Computed values

BaSrTi2O6 [Fm-3m], -1.5% biaxial strain in the (001) plane by DFT (LDA) (remark: doubtful) -> elastic strain energy 7.436 meV per atom
GaSbSe3, sheet by DFT (LDA) (remark: doubtful) -> DOS near E_F (about ±0.2 eV) 0.255 states/eV per atom